Calculated properties

monoclinic ZrSnSe$_4$ (space group P2/m), freestanding sheet, 2L by LDA (VWN) => electronic DOS in a window of about ±0.2 eV centered on the Fermi energy 0.241 states/eV per atom
orthorhombic MoPt$_2$ (001) (space group Immm), 12.4 Å thick layer by PBEsol => electronic DOS in a window of about ±0.2 eV centered on the Fermi energy 0.832 states/eV per atom
melonite (NiTe$_2$), (10-10) slab, 10.0 Å thick layer by LDA (remark: doubtful) => electronic DOS in a window of about ±0.2 eV centered on the Fermi energy 0.546 states/eV per atom
rhombohedral VWCN (11-20) (space group R3m), 9.1 Å thick layer by PBE => electronic DOS in a window of about ±0.2 eV centered on the Fermi energy 0.614 states/eV per atom
hexagonal Pd$_3$Zn (space group P6$_3$/mmc) by PW91 => electronic DOS in a window of about ±0.2 eV centered on the Fermi energy 1.057 states/eV per atom
tetragonal LaNiSi (space group I4$_1$md) by PBE => electronic DOS in a window of about ±0.2 eV centered on the Fermi energy 0.772 states/eV per atom
monoclinic PdNiSi$_2$ (001) (space group P2$_1$), 9.3 Å thick layer by PBE => electronic DOS in a window of about ±0.2 eV centered on the Fermi energy 0.342 states/eV per atom
W2Mo (space group Fmmm), (010) surface, 6.8 Å film by PBE => electronic DOS in a window of about ±0.2 eV centered on the Fermi energy 0.908 states/eV per atom
tetragonal LaCuAl$_3$ (space group I4mm) by r2SCAN => electronic DOS in a window of about ±0.2 eV centered on the Fermi energy 0.262 states/eV per atom
rhombohedral YTaC$_2$ (space group R-3m) by LDA => electronic DOS in a window of about ±0.2 eV centered on the Fermi energy 0.172 states/eV per atom
rock-salt ZrN (001) (space group Fm-3m), 11.5 Å thick layer by PBE => electronic DOS in a window of about ±0.2 eV centered on the Fermi energy 0.351 states/eV per atom
monoclinic MoReNi$_4$ (space group C2/m) by PBE => electronic DOS in a window of about ±0.2 eV centered on the Fermi energy 0.660 states/eV per atom